Ta4B3C (space group Cmcm); PBE; density: 14.00 g/cm3; energy relative to the most stable decomposition products: 22 meV per atom; crystal binding energy relative to isolated atoms: 8.14 eV atom⁻¹; electronic DOS g(E_F): 0.35 per eV per atom
RbAuI2 (space group #180); PBE; density: 2.58 g/cm3; crystal binding energy relative to isolated atoms: 2.35 eV atom⁻¹